* hydroxylated (101) face of α-cristobalite SiO$_2$ with 4.9 OH nm⁻² present as single silanols, band of the Si-O stretch of O bonded to Ru and Si (one mode per cell) at the reacting site after the step O-H* + RuCpEt(CO)2 → O-Ru(C5H5)(CO)2* + C2H6, cell area 1.6 nm²: r²SCAN+rVV10 (remark: the product may have lower forms) average length of the stretching bonds 1.601 angstrom, interatomic force constant along the bond axis, from the Cartesian Hessian 29.4 eV/Å², fraction of the band's vibrational character from the assigned motion 79 %